r2SCAN + T-matrix and Boltzmann transport gives a copper dopant on a magnesium site in rocksalt magnesium oxide (charge 0, 1 unpaired e⁻, defect conc. 1E20/cm³) (remark: this method missed its lab check; leaves out scattering by the defect's spin or reorientation) a 200 K lattice thermal conductivity of 61.9 W/mK, a 400 K lattice thermal conductivity of 32.5 W/mK and a 600 K lattice thermal conductivity of 21.3 W/mK.